DFT results

We ran r2SCAN on the Ca-Mn-Al compound Ca<sub>2</sub>Mn<sub>5</sub>Al<sub>3</sub> (space group I4/mmm) and found that its volumetric mass density is 3.63 g/cm^3, its cohesive energy is 3.28 eV per atom and its DOS(E<sub>F</sub>) is 0.43 per eV per atom.
When the cesium lithium lanthanum hydride Cs<sub>2</sub>LiLaH<sub>6</sub> (space group Fm-3m) is calculated with r2SCAN, the volumetric mass density is 3.57 g/cm^3, the energy relative to the most stable decomposition products is 169 meV/atom and the cohesive energy is 2.39 eV per atom.
We ran PBE on the Co-Ni compound Co<sub>3</sub>Ni (space group Pm-3m) and found that its volumetric mass density is 8.97 g/cm^3, its cohesive energy is 4.95 eV per atom and its DOS(E<sub>F</sub>) is 1.19 per eV per atom.
When the lanthanum rhodium boride La<sub>2</sub>Rh<sub>5</sub>B<sub>4</sub> (space group Fmmm) is calculated with PBE, the volumetric mass density is 8.76 g/cm^3, the energy relative to the most stable decomposition products is -34 meV/atom, the cohesive energy is 6.34 eV per atom and the DOS(E<sub>F</sub>) is 0.37 per eV per atom.
When CdSO4 (space group I-42m) is calculated with r2SCAN, the volumetric mass density is 4.85 g/cm^3 and the cohesive energy is 4.08 eV per atom. Experimentally, CdSO4 (Pmn21) has a density of 4.691 g/cm³ (given as specific gravity).
When α-NaMnO<sub>2</sub> (space group C2/m) is calculated with PBE, the volumetric mass density is 4.23 g/cm^3, the energy relative to the most stable decomposition products is 54 meV/atom, the cohesive energy is 4.48 eV per atom and the DOS(E<sub>F</sub>) is 0.05 per eV per atom. In experiments on NaMnO2 (β, Pmmn), the density is 4.2 g/cm³.
We ran r2SCAN on the manganese cobalt boride MnCo<sub>2</sub>B<sub>3</sub> (space group P2<sub>1</sub>2<sub>1</sub>2<sub>1</sub>) and found that its volumetric mass density is 7.20 g/cm^3, its cohesive energy is 5.51 eV per atom and its DOS(E<sub>F</sub>) is 0.409 per eV per atom.
We ran r2SCAN on MAX-phase V<sub>2</sub>GaC and found that its volumetric mass density is 6.47 g/cm^3, its cohesive energy is 5.54 eV per atom and its DOS(E<sub>F</sub>) is 0.58 per eV per atom. In the lab, V2GaC (P63/mmc) shows a density of 6.39 g/cm³ (theoretical density from lattice parameters).
We ran r2SCAN on GdAl4 (space group I4/mmm) and found that its volumetric mass density is 4.41 g/cm^3, its energy relative to the most stable decomposition products is 93 meV/atom, its cohesive energy is 3.95 eV per atom and its DOS(E<sub>F</sub>) is 0.50 per eV per atom. In experiments on GdAl4 (phase not stated), the density is 4.568 g/cm³ (X-ray density).
When BaBi2O4 (space group P21/m) is calculated with r2SCAN, the volumetric mass density is 7.66 g/cm^3 and the cohesive energy is 4.31 eV per atom.
When the sodium uranium osmium oxide NaUOsO<sub>6</sub> (space group Pc) is calculated with r²SCAN+U, the volumetric mass density is 7.49 g/cm^3 and the energy relative to the most stable decomposition products is 61 meV/atom.
We ran r2SCAN on the Hf-Fe compound HfFe<sub>5</sub> (space group P6/mmm) and found that its volumetric mass density is 9.27 g/cm^3, its energy relative to the most stable decomposition products is 114 meV/atom, its cohesive energy is 4.97 eV per atom and its DOS(E<sub>F</sub>) is 0.48 per eV per atom.
When the sodium zinc tin sulfide Na<sub>2</sub>ZnSnS<sub>4</sub> (space group I-42m) is calculated with r2SCAN, the volumetric mass density is 3.00 g/cm^3, the energy relative to the most stable decomposition products is 73 meV/atom and the cohesive energy is 3.29 eV per atom.
When Y(OH)<sub>3</sub>·H<sub>2</sub>O (space group Pmn2<sub>1</sub>) is calculated with r²SCAN+rVV10, the volumetric mass density is 3.39 g/cm^3, the energy relative to the most stable decomposition products is 15 meV/atom and the cohesive energy is 4.55 eV per atom.
When the scandium cobalt arsenide ScCoAs (space group Pnma) is calculated with r2SCAN, the volumetric mass density is 6.57 g/cm^3, the energy relative to the most stable decomposition products is 133 meV/atom, the cohesive energy is 4.80 eV per atom and the DOS(E<sub>F</sub>) is 0.19 per eV per atom.
We ran r²SCAN+D4 on the silver bismuth sulfide AgBiS<sub>2</sub> (space group Pnma) and found that its volumetric mass density is 6.40 g/cm^3 and its energy relative to the most stable decomposition products is 32 meV/atom. Measurements on AgBiS2 (phase not stated) find a density of 7.02 g/cm³ (300 K, X-ray density).
When the barium aluminum selenide BaAl<sub>2</sub>Se<sub>4</sub> (space group Cccm) is calculated with r2SCAN, the volumetric mass density is 4.11 g/cm^3, the energy relative to the most stable decomposition products is -64 meV/atom and the cohesive energy is 4.29 eV per atom. Experimentally, BaAl2Se4 (P4/nnc) has a density of 4.18 g/cm³ (directly measured density).
When the lead tantalum oxide PbTa<sub>2</sub>O<sub>6</sub> (space group R3m) is calculated with r2SCAN, the volumetric mass density is 8.82 g/cm^3 and the cohesive energy is 6.68 eV per atom.
When the cobalt iron fluoride CoFeF<sub>6</sub> (space group P2<sub>1</sub>/c) is calculated with PBE, the volumetric mass density is 3.45 g/cm^3, the energy relative to the most stable decomposition products is 2 meV/atom and the cohesive energy is 4.09 eV per atom.
When LuGeF<sub>5</sub> (space group P2<sub>1</sub>) is calculated with PBE, the volumetric mass density is 5.11 g/cm^3, the energy relative to the most stable decomposition products is 19 meV/atom and the cohesive energy is 5.13 eV per atom.
We ran r2SCAN on the lanthanum platinum indium hydride La<sub>2</sub>Pt<sub>2</sub>InH<sub>2</sub> (space group P4/mbm) and found that its volumetric mass density is 9.91 g/cm^3, its cohesive energy is 4.64 eV per atom and its DOS(E<sub>F</sub>) is 0.481 per eV per atom.
When the cadmium manganese telluride Cd<sub>3</sub>MnTe<sub>4</sub> (space group Pmn2<sub>1</sub>) is calculated with r²SCAN+rVV10, the volumetric mass density is 5.55 g/cm^3, the energy relative to the most stable decomposition products is 9 meV/atom and the cohesive energy is 2.70 eV per atom.
We ran r²SCAN+rVV10 on the tantalum nickel telluride Ta<sub>2</sub>NiTe<sub>2</sub> (space group C2/m) and found that its volumetric mass density is 9.59 g/cm^3, its energy relative to the most stable decomposition products is 107 meV/atom, its cohesive energy is 5.60 eV per atom and its DOS(E<sub>F</sub>) is 0.59 per eV per atom.
We ran PBE on the rubidium gold selenide Rb<sub>3</sub>AuSe<sub>2</sub> (space group R-3c) and found that its volumetric mass density is 4.16 g/cm^3, its energy relative to the most stable decomposition products is -64 meV/atom and its cohesive energy is 2.74 eV per atom.
We ran r²SCAN+U on the iron tantalum oxide FeTaO<sub>4</sub> (space group P2/c) and found that its volumetric mass density is 7.61 g/cm^3 and its energy relative to the most stable decomposition products is -19 meV/atom.
We ran r2SCAN on the tantalum vanadium molybdenum boride TaVMo<sub>2</sub>B<sub>4</sub> (space group Amm2) and found that its volumetric mass density is 9.48 g/cm^3, its energy relative to the most stable decomposition products is 12 meV/atom, its cohesive energy is 6.79 eV per atom and its DOS(E<sub>F</sub>) is 0.44 per eV per atom.
We ran r2SCAN on the potassium beryllium hydride K<sub>2</sub>Be<sub>5</sub>H<sub>12</sub> (space group C2) and found that its volumetric mass density is 1.12 g/cm^3, its energy relative to the most stable decomposition products is 19 meV/atom and its cohesive energy is 2.74 eV per atom.
We ran r²SCAN+rVV10 on the rubidium palladium bromide Rb<sub>2</sub>PdBr<sub>4</sub> (space group P4/mmm) and found that its volumetric mass density is 3.94 g/cm^3, its energy relative to the most stable decomposition products is -3 meV/atom and its cohesive energy is 3.05 eV per atom.
When the Lu-Co-Ga compound LuCoGa (space group P-62m) is calculated with r2SCAN, the volumetric mass density is 10.14 g/cm^3, the energy relative to the most stable decomposition products is 72 meV/atom, the cohesive energy is 4.36 eV per atom and the DOS(E<sub>F</sub>) is 0.52 per eV per atom.
When the Y-Cu-In compound Y<sub>2</sub>Cu<sub>2</sub>In (space group P4/mbm) is calculated with r2SCAN, the volumetric mass density is 6.61 g/cm^3, the energy relative to the most stable decomposition products is -25 meV/atom, the cohesive energy is 4.12 eV per atom and the DOS(E<sub>F</sub>) is 0.80 per eV per atom.
When Li<sub>4</sub>I<sub>3</sub>Br (space group I-42m) is calculated with PBE, the volumetric mass density is 3.24 g/cm^3, the energy relative to the most stable decomposition products is 6 meV/atom and the cohesive energy is 2.79 eV per atom.
When the cadmium zinc iron oxide Cd<sub>4</sub>ZnFe<sub>2</sub>O<sub>7</sub> (space group C2/m) is calculated with r²SCAN+U, the volumetric mass density is 7.40 g/cm^3 and the energy relative to the most stable decomposition products is 82 meV/atom.